## ZrTiVS$_6$ in #156
rVV10 results
average DOS within approximately ±0.2 eV of the Fermi level: 0.256 states/eV per atom
spin polarisation of the electronic states near the Fermi level: 74.10 %
maximum local spin moment: 1.107 μB

## In4HgSeTe2 in P2/m, at 1 GPa
GGA-PBEsol results
average DOS within approximately ±0.2 eV of the Fermi level: 0.393 states/eV per atom

## YNi2Al in P4/mmm
GGA-PBEsol results
average DOS within approximately ±0.2 eV of the Fermi level: 0.604 states/eV per atom
mean carrier speed at the Fermi energy: 4.643 10⁵ m/s
shear modulus (VRH average): 40.63 GPa
Hill-averaged Young's modulus: 109.1 GPa
elastic constant C$_{11}$: 141.0 GPa
elastic constant C$_{12}$: 80.81 GPa

## B11 TiAu in P4/nmm
N12 results
average DOS within approximately ±0.2 eV of the Fermi level: 0.556 states/eV per atom
mean carrier speed at the Fermi energy: 4.010 10⁵ m/s

## BaAg$_2$GaS$_4$ in #121
LDA (VWN) results
average DOS within approximately ±0.2 eV of the Fermi level: 0.397 states/eV per atom

## Ag5Sn in R32
GGA-PBEsol results
average DOS within approximately ±0.2 eV of the Fermi level: 0.268 states/eV per atom
shear modulus (VRH average): 27.17 GPa
Hill-averaged Young's modulus: 75.22 GPa
elastic constant C$_{11}$: 140.7 GPa
elastic constant C$_{12}$: 101.0 GPa
elastic constant C$_{13}$: 80.33 GPa

## Y$_2$ScAg$_3$ in #123, constrained to the Y$_2$ScCu$_3$ lattice
r2SCAN+SOC results
average DOS within approximately ±0.2 eV of the Fermi level: 0.570 states/eV per atom

## RuMo3CN in Imm2, on the lattice of TiMo3CN
vdW-DF-cx results
average DOS within approximately ±0.2 eV of the Fermi level: 0.572 states/eV per atom

## RhIn2 in Fm-3m
LDA (VWN) results
average DOS within approximately ±0.2 eV of the Fermi level: 0.525 states/eV per atom
mean carrier speed at the Fermi energy: 8.313 10⁵ m/s

## Ag$_6$In in #12
HISS results
average DOS within approximately ±0.2 eV of the Fermi level: 0.226 states/eV per atom

## NbWTi2C4 in R3m
AM05 results
average DOS within approximately ±0.2 eV of the Fermi level: 0.359 states/eV per atom

## TiAl3 in Pm-3m, at 12 GPa
GGA-PBEsol results
average DOS within approximately ±0.2 eV of the Fermi level: 0.543 states/eV per atom
mean carrier speed at the Fermi energy: 5.449 10⁵ m/s